First-principles data

Fr2WOCl5 [I4mm], +1% biaxial strain in the (001) plane; HSE06 (remark: doubtful: the average over energy may be far from the value at the Fermi level itself, and can even change the other way); D(E) averaged from about 0.2 eV below to about 0.2 eV above EF 0.524 states/eV per atom
PdCuGa4 [P4/mmm]; HSE06; D(E) averaged from about 0.2 eV below to about 0.2 eV above EF 0.271 states/eV per atom